An O atom (of a hydroxyl; neighbours Ga at 1.95 Å (which has 5 O), In at 2.14 Å (6 O); H at 0.982 Å; 0.98 Å from the defect) at interstitial H (charge +1; as a hydroxyl; nearest metals Ga at 2.3 Å, Ga at 2.7 Å, In at 2.8 Å, Zn at 2.9 Å and In at 3.0 Å) in amorphous InGaZnO4 (cooled at 3 K/ps) (1 eV broadening, energy scale calibrated to ZnO's measured peak) was studied in LAK with a full core hole on r2SCAN geometries (remark: such values missed their lab check; a learned potential made the glass; includes a lasting rearrangement of the glass), where its oxygen K-edge photoabsorption onset (defined by σ reaching 0.25 Mb) equals 533.53 eV, its center of mass of the O K-edge XAS spectrum between 528 and 548 eV equals 539.66 eV, its O K-edge NEXAFS peak position (1st of 2) equals 535.8 eV and its E$_{peak}$ (O K-edge XAS, 2nd of 2 peaks) equals 538.4 eV.